Calculated properties

DFT-PBEsol run on Fe1 V3 (space group No. 123) finished: average volume per atom = 12.0 Å³/atom
DFT (LDA) run on Ge2 Si1 (space group No. 141), (101) facet, 7.7 Å film, hydrogen-capped finished: E_vac − E_CBM = 3.47 eV